Calculated properties

Crystal; System; Method; Remark; Result
O vacancy with 2 added H atoms near the amorphous La₂O₃/amorphous SiO₂ interface; 1.6 Å into the a-SiO₂ from interface 1; r²SCAN; "one site in one model; the defect moves or rebonds away from this site; the passivant doesn't stay bonded at the defect; an unsure charge correction; its depth differs with its charge; not checked against measurements"; reaction energy for defect passivation using H₂ molecules as source or sink of atoms, Fermi level at the middle of the amorphous La₂O₃ band gap (exothermic negative) -1.36 eV
O vacancy with added 2 H near the interface of amorphous HfO₂ on amorphous SiO₂ (model 2); 0.3 Å into the a-HfO₂ from interface 1; r²SCAN; "one site in one model; a lower structure may be missing; includes a wider rearrangement of the stack; its depth differs with its charge; not checked against measurements"; reaction energy for defect passivation using H₂ molecules as source or sink of atoms, Fermi level at the middle of the amorphous HfO₂ band gap (exothermic negative) -0.05 eV
P_Si–H complex near the interface between SiO₂ and the polar faces of 4H-SiC; 5.8 Å from the SiO₂/4H-SiC(0001) Si-face interface (interface 1), on the 4H-SiC side; HSE; "one site in one model; the passivant doesn't stay bonded at the defect; not checked against measurements"; passivation reaction energy Er w.r.t. H₂ molecules, with the Fermi energy at the centre of the 4H-SiC band gap (negative values exothermic) 2.18 eV
N vacancy with 2 H atoms added near the interface between Si₃N₄ and Si(001); 3.7 Å into the a-Si₃N₄ from interface 1; HISS; "one site in one model; the passivant doesn't stay bonded at the defect; not checked against measurements"; ΔE_pass (molecular H₂ reference, EF at Si midgap, negative if exothermic) -0.80 eV